First-principles data

AgCrSe2 in R3m was studied in r²SCAN, where its theoretical density equals 6.23 g cm⁻³, its ΔE vs. competing phases equals -9 meV per atom and its cohesive energy (E_coh) equals 3.43 eV/atom. (C₂H₃N₃)₂(I₂) in No. 2 was studied in r2SCAN+D4, where its theoretical density equals 2.62 g cm⁻³. Within GGA-PBE, Y₂HgF₇ in No. 12 is found to have a theoretical density of 6.02 g cm⁻³, a ΔE vs. competing phases of 49 meV per atom and a cohesive energy (E_coh) of 5.15 eV/atom. Within r2SCAN+rVV10, RbLuMg₃Se₅ in No. 156 is found to have a theoretical density of 4.42 g cm⁻³, a ΔE vs. competing phases of 37 meV per atom and a cohesive energy (E_coh) of 4.07 eV/atom. In the lab, Ga(OH)3 (söhngeite) shows a density of 3.847 g/cm³ (calculated from X-ray cell). Ga(OH)₃ in No. 9 was studied in r2SCAN+U+rVV10, where its theoretical density equals 4.05 g cm⁻³. In experiments on VF2 (P42/mnm), the density is 3960 kg/m³ (tetragonal). rutile-type VF₂ was studied in r2SCAN+U, where its theoretical density equals 3.94 g cm⁻³ and its ΔE vs. competing phases equals -142 meV per atom. Zr₄Ti₃W₅ in No. 38 was studied in GGA-PBE, where its theoretical density equals 10.59 g cm⁻³, its cohesive energy (E_coh) equals 6.93 eV/atom and its total DOS at the Fermi energy equals 1.56 per eV per atom. V3O3F2 in C2/c was studied in r2SCAN+U, where its theoretical density equals 4.47 g cm⁻³. YbY₂O₄Cl in No. 123 was studied in r²SCAN, where its theoretical density equals 5.67 g cm⁻³, its ΔE vs. competing phases equals 188 meV per atom and its cohesive energy (E_coh) equals 6.26 eV/atom. Within r²SCAN, HfZr₃Ir₄Sb₄ in No. 215 is found to have a theoretical density of 11.22 g cm⁻³, a ΔE vs. competing phases of 0 meV per atom and a cohesive energy (E_coh) of 6.27 eV/atom. Within r2SCAN+U, NaLaFeO4 in P4/nmm is found to have a theoretical density of 5.19 g cm⁻³ and a total DOS at the Fermi energy of 0.254 per eV per atom. K2AgF4 in Cmce was studied in GGA-PBE, where its theoretical density equals 3.36 g cm⁻³, its ΔE vs. competing phases equals 18 meV per atom, its cohesive energy (E_coh) equals 3.36 eV/atom and its total DOS at the Fermi energy equals 0.29 per eV per atom.